DFT results

a 6-atom Rh cluster on α-cristobalite SiO2(101) with 4.9 Si-CH3 per nm² by r²SCAN+rVV10 (remark: this method missed its lab check; reactions weren't searched for, so a lower one may exist) => energy of a form that breaks surface bonds, relative to the lowest intact form -0.32 eV
Rh_6/CH3–Si(111) (one CH3 on each top-layer Si atom) by r²SCAN+rVV10 (remark: this method missed its lab check; reactions weren't searched for, so a lower one may exist) => energy of a form that breaks surface bonds, relative to the lowest intact form -0.39 eV